Computed values

Formula, System, Theory, Remark, Segregation energy at the preferred site with respect to the substitutional position in bulk Cu (negative = exothermic) [eV]
In dopant at the fcc-Cu Σ19[1-10](331) STGB, solute concentration at the boundary of 1 atom/1.11 nm², RPBE, the same calculation in r2SCAN missed its lab check, -0.39